DFT results

RPBE ΔSCF on r2SCAN+rVV10 geometries run on bare TiN(100), N atom (in C6H18N3Zr; bonded to 2 C and Zr, and to Ti of the surface; one of 2 alike) of the adsorbed product of the step Zr(NMe2)4 → Zr(NMe2)3* + NMe2*, coverage 0.86 per nm² (remark: not checked against measurements; the program warned about the relaxation's electronic state; the product may have lower forms; the hole is probably overscreened in this small cell) finished: N 1s BE shift (adsorbate-free surface WF added, ref. N bonded to 2 C and Zr in TDMAZ gas) = -1.10 eV
PBEsol ΔSCF on HSE06 geometries run on Si3N4 on the polar planes of GaN, N atom (bonded to 3 Ga at 1.86 to 1.91 Å; 2.9 Å from the defect's centre; 1.0 Å into the GaN from the interface at the N face (000-1) of GaN) at an N vacancy (charge -1; 3.3 Å into the GaN from the interface at the N face (000-1) of GaN) in a stack (remark: atoms' shifts narrowly missed their lab check; one small model of the interface) finished: defect-induced shift in the N 1s binding energy of the same atom = -0.47 eV, initial-state component of the N 1s CLS vs. the same atom in the defect-free cell = -0.27 eV, contribution of final-state screening to the nitrogen 1s XPS shift compared with the same atom without the defect = -0.20 eV
RPBE ΔSCF on r2SCAN+rVV10 geometries run on bare cubic TaN(100), distorted, N atom (bonded to 2 C and Si) of intact adsorbed SiH3(NiPr2), coverage 0.65 per nm² (remark: not checked against measurements; the thin slab distorts; the surface is metastable, as it has a lower form; the slab is probably too thin, so it may be 0.4 eV off; at best metastable, as a reacted form is lower; the hole is probably overscreened in this small cell) finished: ΔBE(N 1s) vs. N bonded to 2 C and Si in SiH3(NiPr2)(g) (adsorbate-free surface work function added) = -1.36 eV
PBEsol ΔSCF on r2SCAN+rVV10 geometries run on hydroxylated monoclinic HfO2(-111), with 2.3 terminal OH, 2.3 bridging OH and 2.3 H2O per nm², N atom (bonded to 2 C, and to Hf of the surface) of intact adsorbed pyridine, coverage 0.76 per nm² (remark: not checked against measurements) finished: ΔEB(N 1s) vs. N bonded to 2 C in the free pyridine molecule = 0.27 eV